Formula & Space group & System & Theory & Remark & Result \\
\hline
La3Y3TaNbSe14 & P1 & - & revTPSS & doubtful & directionally averaged hole effective mass (harmonic mean) 0.475 m0 \\
monoclinic AgCsH4SO5 & Cm, no. 8 & - & PBEsol+D3(BJ) & - & directionally averaged hole effective mass (harmonic mean) 4.463 m0 \\
cubic BaTiO3 & Pm-3m & +5.4% shear strain between [110] and [001] & DFT (LDA) & doubtful & directionally averaged hole effective mass (harmonic mean) 0.562 m0 \\
monoclinic NbTaO5 & P2/m, no. 10 & at p = 20 GPa & DFT (r2SCAN) & - & directionally averaged hole effective mass (harmonic mean) 2.574 m0 \\
ScGaAl2O6 & Cm & - & rSCAN & doubtful & directionally averaged hole effective mass (harmonic mean) 3.573 m0 \\
orthorhombic Sn9Ge3O16 & C222, no. 21 & cell parameters taken from Sn9Pb3O16 & PW91 & doubtful & directionally averaged hole effective mass (harmonic mean) 1.659 m0 \\
monoclinic Ge4SSe2Te & Pm, no. 6 & - & DFT-PBEsol & - & directionally averaged hole effective mass (harmonic mean) 0.487 m0 \\
monoclinic Si3CO8 & C2, no. 5 & - & DFT-PBEsol & - & directionally averaged hole effective mass (harmonic mean) 2.181 m0; VRH shear modulus G 49.23 GPa; Young's modulus E in the Hill approximation 97.65 GPa \\